DFT results

We ran HSE on a neutral S monovacancy (site 1 of 3) in a sheet of Pt₂S₃Se (36-site supercell) (remark: doubtful) and found that its EA is 4.83 eV.

We ran r²SCAN on a slab model of the (110) surface of Ba₂AuSb (slab thickness of about 12 Å, indexed in the ordered cell, Sb atoms nearest the surface replaced with P) and found that its EA is 2.16 eV.

When a (010)-oriented CuBSSe surface (Cc, monoclinic) (14.4 Å thick film) is calculated with r2SCAN+SOC, the EA is 3.83 eV.

When a two-dimensional (2D) nanosheet of VOF₃ (P2₁/c, monoclinic) (1L) is calculated with DFT-LDA, the EA is 6.58 eV.

When a (100)-oriented barite-type BaCrO₄ surface (9.0 Å thick film) is calculated with GGA-PBEsol, the EA is 3.15 eV.

When the (11-20) surface of InAl3BAs5 (R3m) (5.9 Å film) is calculated with DFT-LDA, the EA is 4.78 eV.

When a two-dimensional (2D) nanosheet of Bi₂Se₂Te is calculated with GGA-PBEsol (remark: doubtful), the EA is 4.57 eV.

When the (100) surface of rutile GeO2 (P42/mnm) (6.6 Å film) is calculated with r²SCAN, the EA is 5.87 eV.